First-principles data

1. (0001)-oriented β-Si3N4 with 6.0 NH2 and 6.0 NH surface species per nm², band of the antisymmetric Ru-C stretch of C bonded to O and Ru (mixed with the skeletal bend at C bonded to three C and Ru; one mode per cell) at the reacting site after the step Ru(dmbd)(CO)3 → Ru(dmbd)(CO)2* + CO (dmbd = 2,3-dimethylbutadiene), 1.5 nm² surface cell: rev-vdW-DF2 (remark: the product may have lower forms) average length of the bonds undergoing the stretching vibration 1.878 angstrom